DFT results

| compound | symmetry | system | functional | remark | result |
|---|---|---|---|---|---|
| trigonal WAl2O6(11-20) surface | P-31m | 9.5 Å thick | sX-LDA | - | calculated E_gap 3.72 eV |
| LaNiO3 | R-3c | Te substituting for Ni, 12.5% Te | PBEsol+DMFT | - | maximum dynamically screened moment of a d shell in the paramagnetic state 1.446 μ_B; largest instantaneous d-shell magnetic moment 1.658 μ_B |
| trigonal Zn2Ag2Sr3P4 | P-3m1 | point defect V(P)[0] (4-fold site), calculated in a cell of 33 atoms | PBEsol | - | electronic DOS in a window of about ±0.4 eV centered on the Fermi energy 0.175 states/eV per atom |
| trigonal Mo3NbSe6Te2 | P3m1 | - | r²SCAN+rVV10 | - | electronic DOS in a window of about ±0.4 eV centered on the Fermi energy 0.249 states/eV per atom |
| cubic Cr3Si (trichromium silicide) | Pm-3n | point defect Ag(Si), substituted fraction x = 1/8 | rVV10 | - | electronic DOS in a window of about ±0.4 eV centered on the Fermi energy 0.708 states/eV per atom |
| CsBeF3 | P212121 | (001) surface, 6.5 Å film | HSE06 | - | calculated lowest direct band-gap energy E_dir 8.192 eV |
| stannite-type copper zinc tin sulphide | - | point defect Pb(Zn), substituted fraction x = 1/4 | r²SCAN | - | cell parameter a 5.508 Å; unit-cell parameter c 10.87 Å; mean distance between the dopant and its 4 nearest neighbours 2.758 Å; change in cell volume per atom 4.003 % |
| monoclinic PtNiMn2S4O16 | C2/m | - | r²SCAN | doubtful: it includes the strain energy of another functional's geometry | ΔE_f -1.31 eV per atom |
| monoclinic AlSr2GeP(010) surface | P21/m | 16.9 Å thick | HISS | doubtful: it includes the strain energy of another functional's geometry | surface formation energy 0.92 J m⁻² |
| NbMoCN | P-6m2 | neutral C-on-N antisite, 32-atom cell | PBEsol | doubtful: the cell isn't fully relaxed | electronic DOS in a window of about ±0.4 eV centered on the Fermi energy 0.371 states/eV per atom |
| Mo5Se8Te2 | - | two-dimensional (2D) nanosheet | HSE06 | - | electron affinity 3.57 eV |
| TiWCo5RuAl4 | Pmmm | - | PBEsol | - | ΔE_f -0.46 eV per atom |